* Sr2Zn2HgAl [#187]: MS2 DOS within ~0.4 eV of E_F 0.613 states/eV per atom
* Cu14ZnIn [#123], neutral interstitial H atom (H_i), periodic cell with 32 atoms: LDA DOS within ~0.4 eV of E_F 0.276 states/eV per atom
* ScAg2In [Fm-3m], neutral Ag vacancy, 64-atom cell: PBEsol (remark: doubtful) DOS within ~0.4 eV of E_F 0.457 states/eV per atom
* Sc4CuC2Sb [#187], Sn substitutional on Sb (Sn_Sb), substituted fraction x = 1/4: HSE06 (remark: doubtful: the cells may differ in a second way, such as a distortion that only some of them made, so their differences needn't come from the stated change) DOS within ~0.4 eV of E_F 0.411 states/eV per atom